Crystal, System, Method, Remark, Standard deviation over sites of the transition level above valence band (+1/0) [eV]
amorphous aluminum-oxygen (40 at.% Al and 60 at.% O), point defect F_{O}, HSE06, this method failed its lab check; a learned potential made the glass; often metastable, 0.42